First-principles data

According to DFT-PBEsol, Cd3MnAs2I2 in No. 156 (spins ferromagnetic) has a largest local spin magnetic moment μ_spin of 4.204 μB.
At the DFT-PBE level, BaAl2ZrO6 in No. 155 shows an effective mass of electrons of 0.86 mₑ.